DFT-r2SCAN run on ZnMoO4 in P2/c, Ge_O center (2-fold site), x_Ge = 12.5% finished: total spin moment per cell = 2 μB
vdW-DF2 run on GaAlSbAs in Cm finished: volume per atom = 29 Å^3/atom